a-InGaO (In:Ga = 2:1), O atom (neighbours Ga at 2.00 Å (which has 5 O), In at 2.08 Å (6 O), Ga at 2.14 Å (6 O), In at 2.19 Å (6 O)), defect-free, quenched sample 2 by r2SCAN (remark: not checked against measurements; a learned potential made the glass) => initial-state O 1s core-level binding energy shift relative to the O average in the defect-free film 0.37 eV
Ru(CH2CHCH)/Ru(0001) by optB88-vdW//rev-vdW-DF2 (remark: the same calculation in rev-vdW-DF2 missed its lab check) => formation energy with Ru(s), CH4(g) and H2(g) as reference states 3.45 eV
a-InGaO (In:Ga = 3:1), In atom (neighbours O at 2.05, 2.12, 2.13, 2.14 and 2.20 Å; nearest metal In at 3.12 Å; 2.82 Å from the defect) at an O vacancy (charge +1; the missing O was bonded to 3 In; nearest metals In at 2.1 Å, In at 2.3 Å, In at 2.4 Å, In at 2.8 Å and Ga at 3.7 Å) by LAK on r²SCAN geometries (remark: a learned potential made the glass; it may ionize in a larger cell; this form is never the stable one in HSE06) => atomic s spin population ρ_s in the PAW sphere 0.004 electrons, p contribution to the atom's net spin in its projector augmented-wave (PAW) sphere -0.001 electrons, atomic d spin population ρ_d within the PAW radius 0.000 electrons
first intermediate in the aqueous cleavage of the Si-O bond of Si(OH)-O at a corner of the cube Si8O12, whose other corners bear H (a cluster model of SiO2) by HF with H3O⁺, 3 further explicit waters, etchant at 1 mol/L, its parts already together, associative path; at this point: adduct by ωB97M-V/SMD//B3LYP-D4 => WBI(Si–O_leaving) 0.71, IAO charge on the central Si atom 1.90 e, IAO-derived partial atomic charge on the O being displaced -1.01 e, Si–F Wiberg index for the newly created bond 0.40